Calculated properties

- BiNi3S3 (C2): r2SCAN, from the Fermi surface average plasma frequency ω_p 1.81 eV